r2SCAN on HSE06 geometries gives a vacancy of Hf next to a vacancy of O in monoclinic HfO2 (space group P21/c) (charge -3, spin 1/2, on the O site with 3 Hf at a mean 2.08 Å, about C1 symmetry, nucleus: O with 4 Hf at 2.10 to 2.27 Å, 2.1 Å from the atom with the most spin) (remark: in a test radical the isotropic part was over 25% off the all-electron value) a Fermi contact hyperfine coupling a_iso of ¹⁷O of -8.09 MHz and an anisotropic part b of the ¹⁷O hyperfine interaction (A∥ = a_iso + 2b) of -1.87 MHz.

DFT-HSE06 predicts that a nearest-neighbor H_i–Al_Si pair in alpha-quartz silica (charge -1, spin 1/2, about C1 symmetry, nucleus: O with 2 Si at 1.60 to 1.63 Å, 2.41 Å from the atom with the most spin) (remark: this charge is never the stable one) has a Fermi contact hyperfine coupling a_iso of ¹⁷O of -13.7 MHz, an anisotropic part b of the ¹⁷O hyperfine interaction (A∥ = a_iso + 2b) of -3.93 MHz, a ¹⁷O quadrupolar coupling constant CQ of -5.45 MHz, an electric field gradient asymmetry parameter of 0.18, an atomic spin population (Voronoi partitioning) of 0.021 electrons and a s-orbital spin population in the atom's PAW sphere of 0.002 electrons.